Computed values

Formula & System & Method & Remark & Relative energy (wurtzite phase = 0) [meV per formula unit] \\
\hline
NaCl-type Al$_{0.67}$Sc$_{0.33}$N with Ge on 12.5% of cation sites, compensated by 4.17% cation-site vacancies & zero stress, one Al$_{24}$Sc$_{16}$Ge$_{6}$N$_{48}$ special quasirandom structure (SQS) & r2SCAN & the same calculation in r2SCAN+rVV10 missed its lab check & 173.5 \\
NaCl-type Al$_{0.75}$Sc$_{0.25}$N with Ti on 18.8% of cation sites, compensated by 6.25% cation-site vacancies & zero stress, one Al$_{24}$Sc$_{12}$Ti$_{9}$N$_{48}$ special quasirandom structure (SQS) & HSE06 on r2SCAN+rVV10 geometries & the same calculation in r2SCAN+rVV10 missed its lab check & -5.2 \\
cubic zinc-blende ZnO with 41.7% of the cations substituted by Mg & zero stress, one Zn$_{28}$Mg$_{20}$O$_{48}$ special quasirandom structure (SQS) & HSE06 on r2SCAN+rVV10 geometries & not checked against measurements & 36.5 \\
cubic rocksalt (B1) ZnO with 58.3% magnesium substitution on the cation sublattice & zero stress, one Mg$_{28}$Zn$_{20}$O$_{48}$ special quasirandom structure (SQS) & LDA & the same calculation in r2SCAN+rVV10 missed its lab check & -75.2 \\
layered hexagonal (held flat) Al0.67Sc0.33N with Lu on 16.7% of the cation sites & stress-free, one quasi-random Al24Sc16Lu8N48 cell & PBEsol & not checked against measurements & 36.6 \\
layered hexagonal (held flat) Ga0.75Sc0.25N with In on 2.08% of the cation sites & stress-free, one quasi-random Ga35Sc12InN48 cell & HSE06 on r2SCAN+rVV10 geometries & not checked against measurements & 276.4 \\
sphalerite-structure AlN:(Mg,Si) with 8.33 at.% Mg and 8.33 at.% Si relative to all cations & zero stress, one Al$_{40}$Mg$_{4}$Si$_{4}$N$_{48}$ special quasirandom structure (SQS) & PBEsol & not checked against measurements & 21.1 \\
GaN with 25% cation-site Dy doping in the layered-hexagonal (h-BN-type) phase, layers held planar & zero stress, one Ga$_{36}$Dy$_{12}$N$_{48}$ special quasirandom structure (SQS) & PBEsol & not checked against measurements & 293.7 \\
cubic zinc-blende AlN with 12.5% of the cations substituted by B & zero stress, one Al$_{42}$B$_{6}$N$_{48}$ special quasirandom structure (SQS) & HSE06 on r2SCAN+rVV10 geometries & not checked against measurements & 43.0 \\
cubic zinc-blende AlN with 29.2% of the cations substituted by Sc & zero stress, one Al$_{34}$Sc$_{14}$N$_{48}$ special quasirandom structure (SQS) & r2SCAN & not checked against measurements & 105.9 \\
layered hexagonal (held flat) AlN with Mg on 8.33% of the cation sites and Zr on 8.33% of the cation sites & stress-free, one quasi-random Al40Mg4Zr4N48 cell & HSE06 on r2SCAN+rVV10 geometries & not checked against measurements & 146.3 \\
Al$_{0.83}$Sc$_{0.17}$N with 2.08% cation-site In doping in the layered-hexagonal (h-BN-type) phase, layers held planar & zero stress, one Al$_{39}$Sc$_{8}$InN$_{48}$ special quasirandom structure (SQS) & PBEsol & not checked against measurements & 120.3 \\
Al$_{0.75}$Sc$_{0.25}$N with 2.08% cation-site Y doping in the layered-hexagonal (h-BN-type) phase, layers held planar & zero stress, one Al$_{35}$Sc$_{12}$YN$_{48}$ special quasirandom structure (SQS) & HSE06 on r2SCAN+rVV10 geometries & not checked against measurements & 115.3 \\
Al$_{0.75}$Sc$_{0.25}$N in the flat-layer P6_3/mmc-type hexagonal structure (planarity imposed), with Zn on 8.33% and Si on 8.33% of cation sites & zero stress, one Al$_{28}$Sc$_{12}$Si$_{4}$Zn$_{4}$N$_{48}$ special quasirandom structure (SQS) & r2SCAN & not checked against measurements & 163.6 \\
cubic zinc-blende Al$_{0.67}$Sc$_{0.33}$N with 2.08% of the cations substituted by In & zero stress, one Al$_{31}$Sc$_{16}$InN$_{48}$ special quasirandom structure (SQS) & HSE06 on r2SCAN+rVV10 geometries & not checked against measurements & 103.4 \\
AlN with 16.7% cation-site Y doping in the layered-hexagonal (h-BN-type) phase, layers held planar & zero stress, one Al$_{40}$Y$_{8}$N$_{48}$ special quasirandom structure (SQS) & PBEsol & not checked against measurements & 191.0 \\